Calculated properties

r²SCAN+rVV10 run on rhombohedral Sn2BiSb2 (space group R-3m) finished: total DOS at the Fermi energy calculated with SOC = 0.42 per eV per atom
r²SCAN run on cubic Ni3Ir (space group Pm-3m) finished: mean atoms-in-molecules (AIM) charge on Ni = 0.19 e, mean atoms-in-molecules (AIM) charge on Ir = -0.56 e